Computed values

Within WC, Pb4TeSe3 (Pm-3m, No. 221) (remark: doubtful: it includes the strain energy of another functional's geometry) is found to have an enthalpy of mixing ΔH_mix from the Fm-3m end members PbTe and PbSe of 28.61 meV per atom.
Within LDA, Pb2TeSe (P4/mmm, No. 123) (remark: doubtful: it includes the strain energy of another functional's geometry) is found to have an enthalpy of mixing ΔH_mix from the Fm-3m end members PbTe and PbSe of 34.49 meV per atom.